Relaxed structures from a DFT study of these cases:
- (dimethylamino)dimethyl(3,3,3-trifluoropropyl)silane adsorbed on amorphous HfO2 with 6.7 OH per nm²
- the reaction SiMe2(C2H4CF3)(NMe2) → SiMe2(C2H4CF3)* + NMe2* (SiMe2(C2H4CF3)(NMe2) = (dimethylamino)dimethyl(3,3,3-trifluoropropyl)silane) on amorphous HfO2 with 6.7 OH per nm²
- the reaction O-H* + SiMe2(C2H4CF3)(NMe2) → O-SiMe2(C2H4CF3)* + HNMe2 (SiMe2(C2H4CF3)(NMe2) = (dimethylamino)dimethyl(3,3,3-trifluoropropyl)silane) on amorphous HfO2 with 6.7 OH per nm²

They can include metastable forms and reference structures, such as a clean host or a free molecule. Learned potentials proposed many of the starting structures, and made any amorphous part.

A slab (C5F3H23Hf28O63Si), relaxed in r2SCAN+rVV10 with the first 49 atoms held:
123
Lattice="11.0452 0 0 -0.3012 10.8186 0 0 0 35" pbc="T T F"
H 3.936 6.808 6
O 4.146 7.474 6.655
H 0.503 1.544 7.021
H 2.618 3.776 7.005
O 1.034 0.885 7.479
O 1.971 3.436 7.627
H 6.892 8.544 7.691
O 1.544 9.102 7.87
O 9.528 8.735 8.066
Hf 3.057 7.979 8.209
H 4.377 10.627 8.22
O 2.018 6.307 8.3
O 4.565 9.685 8.312
O 6.901 8.256 8.61
Hf -0.088 9.996 8.558
O 10.165 4.413 8.75
Hf 2.333 1.742 8.914
O 4.261 1.958 8.916
Hf 1.026 4.792 8.981
H 6.879 6.044 8.958
O 9.872 0.572 9.287
O 6.962 5.309 9.578
O 7.57 2.533 9.751
Hf 8.725 8.243 9.782
O 1.72 0.124 9.932
Hf 5.617 9.168 10.042
O 1.548 3.061 10.13
Hf 8.717 4.309 10.109
O 3.958 7.954 10.117
Hf 5.618 2.347 10.356
O 9.403 6.454 10.39
O 10.53 9.066 10.431
O 5.564 0.263 10.567
Hf 8.797 1.012 10.78
O 7.66 9.826 10.836
O 0.983 5.385 10.872
O 5.046 4.194 10.951
O 6.887 7.56 10.973
O 9.74 2.813 11.216
Hf 6.206 5.764 11.69
O 1.466 8.172 11.661
Hf 0.732 10.249 11.7
Hf -0.152 6.857 11.828
Hf 0.517 3.438 11.92
O 7.726 4.499 11.956
O 4.279 2.08 12.061
O 6.846 1.814 12.203
Hf 3.387 7.977 12.179
O 5.192 9.052 12.168
O 9.955 0.163 12.262
O 0.98 1.476 12.338
O 4.174 6.113 12.329
O 2.794 10.174 12.544
Hf 5.158 0.3 12.633
O 10.297 5.04 12.598
Hf 7.385 8.705 12.745
Hf 4.027 4.004 12.767
O 9.405 8.089 12.792
O 2.091 3.875 13.162
O 6.73 6.89 13.463
O 6.691 10.462 13.504
Hf 7.48 3.125 13.609
O 5.772 4.244 13.613
O 0.448 9.899 13.728
O 0.388 6.87 13.92
Hf 10.787 1.062 13.99
O -0.066 3.154 14.211
O 3.022 8.107 14.238
O 8.859 1.727 14.257
O 4.42 0.155 14.52
Hf 10.226 5.141 14.585
O 8.271 4.708 14.79
Hf 10.158 8.589 14.753
O 7.946 8.759 14.836
Hf 2.245 10.079 14.754
H 5.792 4.869 14.923
O 3.22 5.197 15.021
O 1.57 1.222 15.069
O 6.566 1.872 15.108
Hf 7.919 0.138 15.16
Hf 1.862 3.319 15.162
O 3.897 2.852 15.305
Hf 7.421 6.695 15.359
Hf 1.936 6.795 15.369
O 9.632 10.516 15.39
O 9.458 6.83 15.629
O 0.765 5.057 15.806
O 5.882 5.304 15.848
O 0.997 8.609 15.861
Hf 4.929 1.305 16.084
O 3.111 10.656 16.701
O 6.209 10.66 16.682
Hf 4.188 4.651 16.806
F 9.889 3.197 16.916
O 6.623 7.657 16.935
H 6.116 9.724 16.946
O 2.346 3.588 17.25
O 2.981 6.45 17.173
H 7.456 4.107 17.342
H 2.505 10.712 17.445
H 6.022 7.149 17.495
O 5.012 2.765 17.607
H 1.659 4.148 17.629
F 8.472 1.793 17.765
C 9.094 2.98 17.994
H 3.136 6.937 17.984
C 8.114 4.097 18.216
H 8.689 5.029 18.205
H 5.523 2.816 18.416
O 5.018 5.399 18.501
F 9.917 2.787 19.039
H 7.44 7.211 19.414
C 7.334 3.948 19.524
H 6.937 2.927 19.607
Si 5.967 5.24 19.811
C 6.794 6.86 20.222
H 8.025 4.031 20.372
H 6.047 7.639 20.396
H 4.433 3.711 21.019
H 7.397 6.774 21.13
C 4.955 4.64 21.261
H 4.197 5.378 21.535
H 5.573 4.456 22.144

A slab (C7F3H30Hf28NO63Si), relaxed in r2SCAN+rVV10 with the first 49 atoms held:
133
Lattice="11.0452 0 0 -0.3012 10.8186 0 0 0 35" pbc="T T F"
H 3.936 6.808 6
O 4.146 7.474 6.655
H 0.503 1.544 7.021
H 2.618 3.776 7.006
O 1.034 0.885 7.479
O 1.971 3.436 7.627
H 6.892 8.544 7.691
O 1.544 9.102 7.87
O 9.528 8.735 8.066
Hf 3.057 7.979 8.209
H 4.377 10.627 8.22
O 2.018 6.307 8.3
O 4.565 9.685 8.312
O 6.901 8.256 8.61
Hf -0.088 9.996 8.558
O 10.165 4.413 8.75
Hf 2.333 1.742 8.914
O 4.261 1.958 8.916
Hf 1.026 4.792 8.981
H 6.879 6.044 8.958
O 9.872 0.572 9.287
O 6.962 5.309 9.578
O 7.57 2.533 9.751
Hf 8.725 8.243 9.782
O 1.72 0.124 9.932
Hf 5.617 9.168 10.042
O 1.548 3.061 10.13
Hf 8.717 4.309 10.109
O 3.958 7.954 10.117
Hf 5.618 2.347 10.356
O 9.403 6.454 10.39
O 10.53 9.066 10.431
O 5.564 0.263 10.567
Hf 8.797 1.012 10.78
O 7.66 9.826 10.836
O 0.983 5.385 10.872
O 5.046 4.194 10.951
O 6.887 7.56 10.973
O 9.74 2.813 11.216
Hf 6.206 5.764 11.69
O 1.466 8.172 11.661
Hf 0.732 10.249 11.7
Hf -0.152 6.857 11.828
Hf 0.517 3.438 11.92
O 7.726 4.499 11.956
O 4.279 2.08 12.061
O 6.846 1.814 12.203
Hf 3.387 7.977 12.179
O 5.192 9.052 12.168
O 9.983 0.157 12.222
O 0.986 1.486 12.337
O 4.184 6.116 12.341
O 10.294 5.038 12.593
O 2.792 10.164 12.556
Hf 5.23 0.299 12.658
Hf 4.023 3.994 12.763
O 9.392 8.103 12.809
Hf 7.375 8.756 12.793
O 2.083 3.88 13.166
O 6.779 6.863 13.454
Hf 7.47 3.118 13.596
O 5.754 4.249 13.64
O 6.694 10.457 13.614
O 0.449 9.883 13.71
O 0.398 6.85 13.908
Hf 10.768 1.055 13.958
O 8.844 1.732 14.178
O -0.087 3.158 14.234
O 3.028 8.099 14.247
O 4.425 0.127 14.523
Hf 10.229 5.14 14.579
O 8.255 4.737 14.742
Hf 10.144 8.566 14.739
Hf 2.228 10.085 14.726
O 1.546 1.227 15.046
H 5.778 4.842 14.967
O 3.189 5.185 15.032
O 7.919 8.686 14.952
O 6.535 1.89 15.111
Hf 1.83 3.325 15.158
O 3.861 2.857 15.309
Hf 7.415 6.634 15.304
O 9.641 10.47 15.283
Hf 7.996 0.297 15.407
Hf 1.924 6.8 15.36
O 9.452 6.804 15.606
O 0.745 5.06 15.841
O 5.883 5.28 15.901
O 0.978 8.597 15.855
Hf 4.879 1.318 16.061
O 5.766 7.838 16.249
H 5.708 8.811 16.178
H 4.874 7.473 16.414
O 3.015 10.723 16.679
H 7.688 3.122 16.814
Hf 4.17 4.607 16.81
O 6.011 10.624 16.836
O 3.216 6.624 17.047
N 8.792 1.347 17.098
H 9.416 3.369 17.072
O 2.341 3.543 17.253
H 2.646 0.026 17.358
C 8.548 2.74 17.366
H 10.87 1.539 17.507
H 7.902 8.641 17.524
O 5.11 2.78 17.6
H 1.662 4.033 17.729
F 7.851 5.974 17.695
H 9.927 10.721 17.657
C 9.982 0.951 17.818
H 3.211 6.876 17.976
H 5.929 2.885 18.094
H 4.136 8.724 18.314
H 8.4 2.955 18.442
Si 6.19 10.169 18.434
C 7.577 8.879 18.543
O 4.613 5.322 18.651
H 9.876 1.116 18.906
C 8.031 6.425 18.995
H 6.145 7.265 18.995
H 8.451 9.313 19.035
C 4.578 9.42 19.025
F 9.339 6.669 19.119
H 3.848 10.214 19.195
H 4.98 4.751 19.329
C 7.148 7.601 19.271
H 7.738 1.278 19.435
C 6.827 0.724 19.647
H 5.986 1.419 19.714
F 7.74 5.368 19.77
H 4.719 8.902 19.978
H 7.152 7.747 20.354
H 6.93 0.266 20.637
